Computed values

| Formula | Symmetry | Case | Method | Remark | Result |
|---|---|---|---|---|---|
| Pd₂O₃ | Cmmm | neutral Cᵢ defect, 30-atom host supercell | SG4 | - | density of states within about 0.4 eV of the Fermi energy 0.430 states/eV per atom |
| Ba2LaTaO6 | R-3 | Cd substituting for La, 1 in 4 | PBEsol | - | calculated widest gap in the density of states around E_F 3.637 eV; calculated energy separation between the highest filled and lowest empty states 0.000 eV |
| NbKCsFrO₄ | I4̄ | - | r2SCAN | doubtful | hole effective mass (harmonic mean over directions) 5.556 m_0 |
| CoRh₂ScC | P4/mmm | - | PBEsol | - | lattice parameter a 4.059 Å; lattice parameter c 3.755 Å |
| Al₂GaTe₃ | C2/m | 2D form, layer count 2 | PBEsol+D3(BJ) | - | cleaving energy 0.5 J/m² |
| Ru4RhAl5 | - | (110) film, about 9 Å thick ({310} on the underlying cubic axes), with In for the outermost Al | rev-vdW-DF2 | - | electron work function 4.3 eV |
| Cu₂NiTi(101) slab | P4/nmm | t_film = 8.8 Å | PBEsol | - | density of states within about 0.2 eV of the Fermi energy 0.705 states/eV per atom |
| Cu₂YLaSi₂ | P3̄m1 | - | MS-PBEl | doubtful: it includes the strain energy of another functional's geometry | ΔE_f -0.6 eV/atom |
| W₂Nb₂Ti₃N₇ | P3m1 | - | MACE-MPA-0 (machine-learned potential) | - | elastic stiffness constant C44 93.92 GPa; Voigt-Reuss-Hill Poisson ratio ν_VRH 0.314 |
| MgZnSe2 | Pmn21 | (100) surface, 8.2 Å film | HLE17 | - | electron affinity 4.2 eV |
| PdTiSi | Pnma | Nb_Ti defect, site fraction 1/8 | PET-MAD-S 1.6 (machine-learned potential) | - | energy of substitution 0.4 eV |
| CuSr₂Ba₂ | P4/mmm | neutral Sr_Ba defect (14-fold site), 30-atom host supercell | r2SCAN | - | mean radial displacement of the defect's first coordination shell (positive outward) -0.051 Å; maximum atomic displacement in the host lattice 0.051 Å |
| WO₂(110) slab | Fm3̄m | t_film = 3.5 Å | PBEsol | - | density of states within about 0.2 eV of the Fermi energy 0.772 states/eV per atom |
| FeW₂B₂ | P4/mbm | C_B defect, site fraction 1/12 | PBEsol | - | density of states within about 0.4 eV of the Fermi energy 0.536 states/eV per atom; spin polarization near E_F -32.46 %; M_tot per cell 9.171 Bohr magnetons; maximum site-projected spin moment 1.462 Bohr magnetons |
| MnRbI₃ | P1̄ | neutral Va_I defect (2-fold site), supercell size: 30 atoms, reference: pure elements | BLYP | doubtful: it includes the strain energy of another functional's geometry | ΔE_f 2.5 eV |
| NiPtTi₂Si₂ | R3m | neutral Va_Ti defect (10-fold site), supercell size: 24 atoms, reference: pure elements | WC | doubtful: it includes the strain energy of another functional's geometry | ΔE_f 4.6 eV |
| CdP2 | Pna21 | Au substituting for Cd, 1 in 8 | BLYP | doubtful: it includes the strain energy of another functional's geometry | energy of substitution 0.9 eV |
| WLa₂N₄ | Fddd | - | PBEsol | without LO-TO splitting | highest-frequency Γ mode without LO–TO splitting 899 cm-1 |
| SnNiNb | F4̄3m | neutral Nbᵢ defect, 24-atom host supercell | PBEsol | - | density of states within about 0.4 eV of the Fermi energy 0.996 states/eV per atom |
| GaFeCaO₄ | Cmcm | neutral Va_O defect (4-fold site), 28-atom host supercell | r2SCAN | doubtful: the moment doesn't fit the electron count, so bands are partly filled on this k-mesh | calculated widest gap in the density of states around E_F 0.872 eV; calculated energy separation between the highest filled and lowest empty states 0.000 eV |
| Zn₆AgCu₅Sr₆ | P6̄ | - | WC | doubtful: it includes the strain energy of another functional's geometry | energy of mixing ΔE_mix (reference states: SrAgZn and SrCuZn, both in space group P6̄2m) 1.502 meV atom⁻¹ |
| SrAl2Te4 | Cccm | neutral Al vacancy, 28-atom cell, from the pure elements | r2SCAN+D3(BJ) | - | ΔE_f 3.2 eV |
| PbCaBa | Pnma | Sn_Pb defect, site fraction 1/8 | r2SCAN | - | lattice parameter a 8.938 Å; unit cell dimension b 5.357 Å; lattice parameter c 9.720 Å; average nearest-neighbor distance at the 9-coordinate dopant site 3.563 Å; volume change per atom -0.248 % |
| Nb₃Ti₇ | C2/m | - | BEEF-vdW | - | density of states within about 0.2 eV of the Fermi energy 1.639 states/eV per atom |